Calculated properties

| compound | symmetry | case | theory | remark | result | lab value |
|---|---|---|---|---|---|---|
| spinel ZnV2O4 | - | - | WC | not the ground state | near-Fermi-level density of states (DOS, window half-width ≈ 0.4 eV) 0.643 states/eV per atom; degree of spin polarisation around E_F 78.23 %; highest spin moment of any atom 1.445 μ_B | ordered moment = 0.8 μB (for V) |
| tetragonal Ba2SrMgO | P4/mmm, tetragonal | - | hybrid DFT (HSE06) | - | near-Fermi-level density of states (DOS, window half-width ≈ 0.4 eV) 0.659 states/eV per atom; highest Γ-point phonon frequency of the simulation cell 209.5 cm-1 | - |
| InGaSb2Se2Te4 | Pm | - | optB88-vdW | - | near-Fermi-level density of states (DOS, window half-width ≈ 0.4 eV) 0.288 states/eV per atom | - |
| trigonal Ba3FeBi2O9 | P-3m1, trigonal | +6.75% [11-20]/[1-100] shear strain | DFT (r2SCAN) | - | near-Fermi-level density of states (DOS, window half-width ≈ 0.4 eV) 0.088 states/eV per atom; degree of spin polarisation around E_F -14.87 %; highest spin moment of any atom 3.818 μ_B; E_strain 15.50 meV per atom; τ 4.898 GPa | - |
| tetragonal ScNbGe | P4/nmm, tetragonal | - | HISS+SOC | - | near-Fermi-level density of states (DOS, window half-width ≈ 0.4 eV) 0.617 states/eV per atom | - |
| orthorhombic CaFe2O3 | Immm, orthorhombic | - | PBEsol+SOC | - | near-Fermi-level density of states (DOS, window half-width ≈ 0.4 eV) 0.667 states/eV per atom; highest spin moment of any atom 3.571 μ_B; largest absolute orbital contribution to an atom's magnetic moment 0.068 μ_B | - |
| trigonal YZr3Al8 | P3m1, trigonal | - | DFT (PBEsol) | - | near-Fermi-level density of states (DOS, window half-width ≈ 0.4 eV) 0.427 states/eV per atom; G_Hill 86.38 GPa; polycrystalline Young's modulus (Hill) 205.0 GPa; elastic stiffness coefficient c11 234.3 GPa; elastic stiffness coefficient c12 47.57 GPa; elastic stiffness coefficient c13 54.22 GPa | - |
| triclinic Au2Cu | P-1, triclinic | - | DFT-LDA | - | near-Fermi-level density of states (DOS, window half-width ≈ 0.4 eV) 0.267 states/eV per atom | - |
| Nb5VCN5 | P3m1 | - | WC | - | near-Fermi-level density of states (DOS, window half-width ≈ 0.4 eV) 0.324 states/eV per atom | - |
| orthorhombic BaCaMo4O8 | Amm2, orthorhombic | - | hybrid DFT (HSE06) | - | near-Fermi-level density of states (DOS, window half-width ≈ 0.4 eV) 0.186 states/eV per atom; enthalpy of mixing ΔH_mix from the Cmcm end members CaMo2O4 and BaMo2O4 3.228 meV per atom | - |
| tetragonal Nb2SiGeSe2 | P-4m2, tetragonal | - | optB88-vdW | - | near-Fermi-level density of states (DOS, window half-width ≈ 0.4 eV) 0.466 states/eV per atom | - |
| monoclinic Cu2SiTe2S | Cm, monoclinic | - | DFT (PBEsol) | - | near-Fermi-level density of states (DOS, window half-width ≈ 0.4 eV) 0.268 states/eV per atom; highest Γ-point phonon frequency of the simulation cell 346.6 cm-1; enthalpy of mixing ΔH_mix from the Imm2 end members Cu2SiS3 and Cu2SiTe3 55.29 meV per atom | - |
| tetragonal Pd2Si | I4/mmm, tetragonal | - | hybrid DFT (HSE06) | - | near-Fermi-level density of states (DOS, window half-width ≈ 0.4 eV) 0.377 states/eV per atom; highest Γ-point phonon frequency of the simulation cell 347.7 cm-1 | - |
| Ti2Nb4Ni5Ru | I4mm | - | optB86b-vdW | - | near-Fermi-level density of states (DOS, window half-width ≈ 0.4 eV) 0.939 states/eV per atom | - |
| HfMg5 | P2/m | - | optB86b-vdW | - | near-Fermi-level density of states (DOS, window half-width ≈ 0.4 eV) 0.645 states/eV per atom | - |
| Ti4V4C3N | I4mm | - | rSCAN | - | near-Fermi-level density of states (DOS, window half-width ≈ 0.4 eV) 0.639 states/eV per atom | - |
| orthorhombic ZrNi3 | Fmmm, orthorhombic | - | r²SCAN+rVV10 | - | near-Fermi-level density of states (DOS, window half-width ≈ 0.4 eV) 0.815 states/eV per atom | - |
| rhombohedral Lu6NbO12 | R-3, rhombohedral | - | optB88-vdW | - | near-Fermi-level density of states (DOS, window half-width ≈ 0.4 eV) 0.515 states/eV per atom | - |
| orthorhombic ordered Si0.5Ge0.5 | Iba2, orthorhombic | - | vdW-DF3-opt1 | - | near-Fermi-level density of states (DOS, window half-width ≈ 0.4 eV) 0.181 states/eV per atom | - |
| SrRu2GeAs | I4mm | - | DFT (r2SCAN) | - | near-Fermi-level density of states (DOS, window half-width ≈ 0.4 eV) 0.461 states/eV per atom; highest Γ-point phonon frequency of the simulation cell 277.8 cm-1 | - |
| W2InGaO8 | Imm2 | at 3 GPa | DFT (PBEsol) | - | near-Fermi-level density of states (DOS, window half-width ≈ 0.4 eV) 0.440 states/eV per atom | - |
| hexagonal Ti3SnN2 | P63/mmc, hexagonal | - | rev-vdW-DF2 | - | near-Fermi-level density of states (DOS, window half-width ≈ 0.4 eV) 0.568 states/eV per atom | - |
| TiAgZnIn | Cmm2 | - | DFT (r2SCAN) | - | near-Fermi-level density of states (DOS, window half-width ≈ 0.4 eV) 0.546 states/eV per atom | - |
| orthorhombic Y2Ni4Si2AsP | Amm2, orthorhombic | - | BLYP | - | near-Fermi-level density of states (DOS, window half-width ≈ 0.4 eV) 0.536 states/eV per atom | - |